Crystal & Functional & Remark & Energy barrier for migration along [1-10] of the pair formed by F on a Rh site and a Rh vacancy [eV] & Energy barrier for migration along [33-2] of the pair formed by F on a Rh site and a Rh vacancy [eV] & Barrier to interstitial diffusion of F along [1-10] [eV] & Barrier to interstitial diffusion of F along [33-2] [eV] \\
\hline
F grain-boundary diffusion in the Σ = 11 (113)[1-10] symmetric tilt GB of FCC Rh & PBEsol & the same calculation in r2SCAN missed its lab check & 1.46 & 2.02 & 0.27 & 0.94 \\